| Formula | Method | Remark | Cahill-Pohl minimum thermal conductivity at 300 K [W/(m K)] | Cahill-Pohl minimum thermal conductivity at high temperature [W/(m K)] | Longitudinal speed of sound [km/s] | Transverse speed of sound [km/s] |
|---|---|---|---|---|---|---|
| amorphous Hf78La14Si8 oxide | r²SCAN+rVV10 | a learned potential made the glass | 0.84 | 0.92 | 4.48 | 2.33 |